Calculated properties

Task: estimate the r²SCAN-D4//ωB97X-D3(BJ) result for gas-phase NbF5 fragmenting into NbF4 and atomic fluorine (remark: not checked against measurements).
Answer: 0 K bond dissociation energy 5.52 eV

Q: What does scalar-relativistic r²SCAN give for an isolated system of one neutral hydrogen atom and one neutral molybdenum atom (lowest state found, φ defined by V(r) = (Z_1Z_2e²/4πε_0r)φ(r)) (remark: not checked against measurements)?
A: The screening function Φ(R = 0.05 Å) is 0.662, the screening function Φ(R = 0.07 Å) is 0.580, the screening function Φ(R = 0.1 Å) is 0.485, the screening function Φ(R = 0.125 Å) is 0.421, the screening function Φ(R = 0.15 Å) is 0.367 and the screening function Φ(R = 0.2 Å) is 0.285.

Task: estimate the HSE06 ΔSCF result for an O atom (bonded to 1 H at 0.96 Å and 3 Hf at 2.18 to 2.28 Å; bonded to the added H; 4.5 Å into the monoclinic HfO2 from the interface) at interstitial H (charge +1; 4.8 Å into the monoclinic HfO2 from the interface) in a stack of monoclinic HfO2(001)/amorphous SiO2 stack (remark: atoms' shifts narrowly missed their lab check; one small model of the interface).
Answer: defect-induced shift in the O 1s binding energy of the same atom 2.55 eV

Q: What does RPBE give for an adsorbed Mo monomer on compressively strained Cu(100) (3%, biaxial) (remark: not checked against measurements)?
A: The E_a for hopping along the fast-diffusion direction is 0.393 eV.

Task: estimate the r²SCAN on r²SCAN+rVV10 geometries result for the reaction Si-N + H2O → Si-OH + H-N of one molecule with one Si-N bond in Si-rich hydrogenated amorphous silicon nitride (a-SiN:H, 13 at.% H, Si52N56H16 supercell) (at one 1.81 Å bond picked for a low product, with the attacked Si bonded to 1 H, 2 N and 1 Si, and the leaving N to 3 Si at angles of 107° and 133° to the bond) (remark: the same calculation in r2SCAN+rVV10 missed its lab check on reaction energies; the glass is a bond-switching model; includes a lasting rearrangement of the glass).
Answer: energy of reaction from the separated gas molecule and glass, negative when energetically favored -1.06 eV

Q: What does ωB97M-V//ωB97X-D3(BJ) give for the gas-phase ion-pair formation e⁻ + LaMeCl2 → LaCl2⁺ + CH3⁻ + e⁻ (remark: not checked against measurements)?
A: The thermodynamic energy threshold E_thr at 0 K is 8.67 eV.

Q: What does a collision-limit estimate on ωB97M-V//PBE0-D3(BJ) give for the gas-phase reaction InMe2Ph → InMe2 + Ph (remark: not checked against measurements)?
A: The log10(k∞,max/s⁻¹) at 200 °C is -15.6, the log10(k∞,max/s⁻¹) at 300 °C is -9.5 and the log10(k∞,max/s⁻¹) at 400 °C is -5.2.

Task: estimate the r2SCAN result for an O atom (bonded to 1 In and 3 Zn; 3.34 Å from the defect) at an O vacancy holding one H (charge -1; as H on metal; the missing O was bonded to 1 Ga and 2 Zn; nearest metals Zn at 1.6 Å, Zn at 1.7 Å, Zn at 2.1 Å, Zn at 2.2 Å and Zn at 3.3 Å) in amorphous In-Ga-Zn oxide (In:Ga:Zn = 1:1:4) (remark: not checked against measurements; a learned potential made the glass; it may ionize in a larger cell; metals trap two of the electrons, and in HSE06 such forms are almost never as stable as charge +1; includes a lasting rearrangement of the glass; without the cell's charged background, about 0.2 eV higher per unit of positive charge; with the core hole its sign may differ).
Answer: O 1s XPS binding energy shift (initial-state approximation) referenced to the mean of all O sites in the defect-free film 0.15 eV and defect-induced initial-state shift in the O 1s binding energy of the same atom -0.25 eV